Computed values

With rev-vdW-DF2, we obtain for W2Mo2Se3Te5 (space group P3m1) (uniaxial strain ∥ [0001]: +1%) a computed band gap of 0.44 eV. Calculations on AlIn3Bi4 (space group P-43m) with r²SCAN yield a computed band gap of 0.00 eV. With revPBE, we obtain for CrWN2 (space group P-6m2) (-0.5% equibiaxial strain in (0001)) a computed band gap of 0.00 eV. Experiment gives unstrained ZnSe (wurtzite, P63mc) a band gap of 2.8 eV (0 K, direct). With revPBE, we obtain for ZnSe (zinc monoselenide) (space group P63mc) (fixed ZnS cell) a computed band gap of 2.17 eV. With PBEsol, we obtain for VP2O7 (space group P21/c) (-1.6% equibiaxial strain in (001)) a computed band gap of 0.00 eV. Calculations on InGa3Al4N8 (space group Cm) (uniaxial strain ∥ [001]: +1.5%) with HSE03 yield a computed band gap of 3.05 eV. Calculations on Tl3ZnCl5 (space group I4/mcm) with HSE06@PBE yield a computed band gap of 3.96 eV. Calculations on a two-dimensional crystal of ZrTaS2Te2 with PBEsol+SOC yield a computed band gap of 0.00 eV. Calculations on BeZn3Te4 (space group Cm) (+3% uniaxial strain along [001], other dimensions held) with PBEsol+D3 yield a computed band gap of 1.45 eV. With LDA, we obtain for spinel NiIn2O4 a computed band gap of 0.00 eV. With PBE, we obtain for Sc2InGaO6 (space group R3) a computed band gap of 3.81 eV. Calculations on Hf2Zr2TiN5 (space group Immm) (-3% equibiaxial strain in (010)) with r²SCAN yield a computed band gap of 0.00 eV.